Calculated properties

4H-SiC, Ga–O complex (GaSi–OC), 4H polytype, charge -1, C1 symmetry, atom: the defect's O, with 2 Si and 1 Ga as neighbours
functional: r2SCAN
remark: the structure may be metastable in r2SCAN
ωE (stiffest axis, all other atoms clamped): 770 cm^-1
ν̃_E (intermediate-stiffness axis, all other atoms fixed): 381 cm^-1
single-atom vibrational frequency in the softest direction with all other atoms frozen: 310 cm^-1

monoclinic HfO2 in P21/c, C on O's site next to C on O's site, charge +1, at a 3-fold site of O, C1 symmetry, atom: one of the defect's two C, with 1 C and 3 Hf as neighbours
functional: r2SCAN
ωE (stiffest axis, all other atoms clamped): 1174 cm^-1
ν̃_E (intermediate-stiffness axis, all other atoms fixed): 567 cm^-1
single-atom vibrational frequency in the softest direction with all other atoms frozen: 388 cm^-1

β-Si3N4 in P63/m, Hf on Si's site next to P on Si's site, charge +1, C1 but nearly Cs symmetry, atom: the defect's P, with 4 N as neighbours
functional: RPBE at r2SCAN's lattice
ωE (stiffest axis, all other atoms clamped): 659 cm^-1

quartz (SiO₂) in P3₂21, Zr–O complex (Zr_{Si}–Oᵢ), charge -2, C1 symmetry, atom: the defect's O, with 1 Si and 1 Zr as neighbours
functional: PBEsol at r2SCAN's lattice
remark: further local modes may be missing
ωE (stiffest axis, all other atoms clamped): 787 cm^-1

diamond cubic Si in Fd-3m, S–Cl complex (S_{Si}–Clᵢ), charge +1, Cs symmetry, atom: the defect's S, with 3 Si and 1 Cl as neighbours
functional: r2SCAN
ωE (stiffest axis, all other atoms clamped): 308 cm^-1
ν̃_E (intermediate-stiffness axis, all other atoms fixed): 260 cm^-1
single-atom vibrational frequency in the softest direction with all other atoms frozen: 255 cm^-1